First-principles data

formula  symmetry  system  method  remark  result
amorphous In-Ga-Zn oxide (In:Ga:Zn = 1:4:1)  -  Ga atom (bonded to 4 O; 3.18 Å from the defect) at an O vacancy (charge 0; the missing O was bonded to 1 In and 2 Ga; nearest metals In at 1.2 Å, Ga at 1.6 Å, Ga at 3.2 Å, Ga at 3.3 Å and Ga at 3.4 Å)  HSE06 on r²SCAN geometries  such values missed their lab check; a learned potential made the glass; includes a lasting rearrangement of the glass  quadrupole coupling C_Q of ⁷¹Ga -18.3 MHz
OsAl intermetallic  Pm-3m  freestanding nanowire (growth direction [100], diameter 0.83 nm), periodic Al6Os6 cell of 12 atoms, current parallel to the wire, at 300 K  RPBE on rescaled r²SCAN geometries  not checked against measurements; functionals differ widely on its moments; its moments gain little, and may vanish with more k-points  ballistic conductance 8.73 G₀; ballistic conductance per cross-sectional area 1.23 ×10¹⁵ S/m²; ratio to the bulk's ballistic conductance per area 0.994; ratio to the bulk's conductivity (at the same constant relaxation time) 0.580
3C-SiC  F-43m  Mn on Si's site, 3C polytype, charge -2, spin 5/2, about Td symmetry, nucleus: Si with 4 C at 1.82 to 1.90 Å, 3.08 Å from the atom with the most spin, mean of 12 alike  HSE06  the isotropic part lacks core polarization  isotropic ²⁹Si hyperfine coupling a -5.27 MHz; axial ²⁹Si hyperfine coupling b (A∥ = a + 2b) -0.42 MHz
polar orthorhombic (Pca21) HfO2 with La on 3.12% of the cation sites and V on 3.12% of the cation sites  -  stress-free, one quasi-random Hf30LaVO64 cell, uniform polarization reversal through the tetragonal structure  LDA  not checked against measurements; the tetragonal structure is distorted  switching barrier 51.3 meV per formula unit; energy of the reversed state relative to the start, with the dopants left in place -9.2 meV per formula unit; spontaneous polarization (half the charge switched along c) 53.3 μC/cm²
monoclinic Ga2O3  -  Li–Be complex (Li_{i}–Be_{Ga}), charge 0, at a 4-fold site of Ga, Cs symmetry, atom: the defect's Li, with 4 O, 1 Ga and 1 Be as neighbours  r²SCAN  -  on-site force constant (stiffest axis, with all other atoms held) 15.9 eV/Å²; on-site force constant (middle axis, with all other atoms held) 5.27 eV/Å²; on-site force constant (softest axis, with all other atoms held) 3.09 eV/Å²
monoclinic HfO2  P21/c  W interstitial defect, μ_tot(q = +5) = 1 μB, μ_tot(q = +4) = 0 μB  DD-r²SCAN  the spin is unsure; an unsure charge correction; such values missed their lab check  relaxation energy (charge +5, from the geometry of charge +4) 0.86 eV; Huang Rhys factor (charge +5, from the geometry of charge +4) 19; effective phonon energy (charge +5, along the +5/+4 configuration coordinate) 36 meV; relaxation energy (charge +4, from the geometry of charge +5) 0.88 eV; Huang Rhys factor (charge +4, from the geometry of charge +5) 20; effective phonon energy (charge +4, along the +5/+4 configuration coordinate) 37 meV
2D NbOClI (NbOI2 prototype), Cl top / I bottom  -  in a form with the cell's two metals shifted opposite ways, on its own relaxed lattice  r²SCAN+rVV10  not checked against measurements  energy relative to the polar form 1.24 meV per 8-atom cell
indium gallium oxide (amorphous, 3 In per 1 Ga)  -  O atom (bonded to 4 In; to 3 In and 1 Ga without the defect; 2.51 Å from the defect) at interstitial H (charge -1; as a hydroxyl; nearest metals In at 2.5 Å, In at 2.5 Å, In at 2.6 Å, In at 2.8 Å and In at 3.2 Å)  HSE06 on r²SCAN geometries  such values missed their lab check; a learned potential made the glass; metals trap two of the electrons, and in HSE06 such forms are almost never as stable as charge +1; includes a lasting rearrangement of the glass  quadrupole coupling C_Q of ¹⁷O 1.88 MHz
amorphous Ga-Zn oxide (Ga:Zn = 2:1)  -  O atom (bonded to 2 Ga and 2 Zn; 3.94 Å from the defect) at an O vacancy holding one H (charge -1; as H on metal; the missing O was bonded to 3 Ga; nearest metals Ga at 1.5 Å, Ga at 2.0 Å, Zn at 2.7 Å, Ga at 2.8 Å and Zn at 3.4 Å)  HSE06 on r²SCAN geometries  such values missed their lab check; a learned potential made the glass; metals trap two of the electrons  quadrupole coupling C_Q of ¹⁷O -3.67 MHz
cristobalite-like GeSe2  I-42d  substitutional Sc impurity at the Ge site  HSE06  not checked against measurements  highest stable charge 1 e; lowest stable charge -1 e
aqueous species Mn(C3H2O4)2(H2O)2²⁻  -  octahedral, sextet, ligand bound by 4 carboxyl O; ligand, in any protonation state: malonate  B3LYP-D4/C-PCM with no outer waters  -  shortest bond length from Mn to the ligand's carboxyl O 2.145 Å; longest bond length from Mn to the ligand's carboxyl O 2.155 Å; shortest bond length from Mn to water 2.302 Å; longest bond length from Mn to water 2.311 Å
O_i close to the Si(001)–Si4O5N2 boundary  -  located 2.7 Å inside the amorphous Si4O5N2 layer from interface 1, coordinated by 1 N + 1 Si at charge 0 and by 2 Si at charge -2  r²SCAN  one site in one model; shallow levels aren't counted  stable charge with the Fermi level at the VBM of Si -1 e; stable charge with the Fermi level at the CBM of Si -2 e